GaAuNa [Imm2] | r²SCAN | current spin polarisation (positive for majority spin) 0.0 % | smallest principal value of the plasma frequency tensor 3.56 eV | maximum directional plasma frequency ωp,max 6.06 eV | resistivity scaling figure of merit ρ0 × λ 16.9 10⁻¹⁶ Ω m² | ρλ along the best axis 11.0 10⁻¹⁶ Ω m² | product of bulk resistivity and mean free path along the least favourable axis 25.0 10⁻¹⁶ Ω m²
TaCaN2 [R-3m] | r²SCAN | current spin polarisation (positive for majority spin) 0.0 %
YTe5 [P4/nmm] | r2SCAN+rVV10 | current spin polarisation (positive for majority spin) 0.0 % | root mean square Fermi velocity 12.48 10⁵ m/s | smallest principal value of the plasma frequency tensor 0.53 eV | resistivity scaling figure of merit ρ0 × λ 14.5 10⁻¹⁶ Ω m² | ρλ along the best axis 9.7 10⁻¹⁶ Ω m² | maximum directional plasma frequency ωp,max 8.54 eV
Ru2YP2 [I4/mmm] | GGA-PBEsol | current spin polarisation (positive for majority spin) 0.0 %